Calculations on a Ta-for-Zn substitution in ilmenite-type ZnGeO<sub>3</sub> (sublattice concentration 1/8) with HSE06 (remark: doubtful: it includes the strain energy of another functional's geometry) yield a substitution energy of 1.86 eV.

Calculations on a Hg-for-In substitution in trigonal InPdHf in P31m (sublattice concentration 1/9) with PET-MAD-S 1.6 (machine-learned potential) yield a substitution energy of 0.36 eV.

Calculations on an Ir-for-Si substitution in chalcopyrite ZnSiAs<sub>2</sub> (sublattice concentration 1/8) with PET-OMat-S (machine-learned potential) yield a substitution energy of 1.56 eV.

With HSE06, we obtain for a Se-for-O substitution (next to 2 Nb) in tetragonal NbKO<sub>3</sub> in P4mm (sublattice concentration 1/24) (remark: doubtful: it includes the strain energy of another functional's geometry) a substitution energy of 5.42 eV.

With PBEsol, we obtain for a Sn-for-Hf substitution in cotunnite HfO<sub>2</sub> in Pnma (sublattice concentration 1/8) a substitution energy of 6.10 eV.

Calculations on a Nb-for-Hf substitution in tetragonal NiTiHfSi<sub>2</sub> in I-4m2 (sublattice concentration 1/5) with PET-OMAD-S+D3(BJ) (machine-learned potential) yield a substitution energy of 1.03 eV.

Calculations on an As-for-Se substitution in stannite ZnCu<sub>2</sub>GeSe<sub>4</sub> in I-42m (sublattice concentration 1/16) with r²SCAN+D3(BJ)+SOC (remark: doubtful: it includes the strain energy of another functional's geometry) yield a substitution energy of 0.92 eV.

With SevenNet-0 (machine-learned potential), we obtain for a Cl-for-S substitution (site 2 of 2) in monoclinic AgY<sub>4</sub>SeS<sub>2</sub> in P2/m (sublattice concentration 1/8) a substitution energy of 1.65 eV.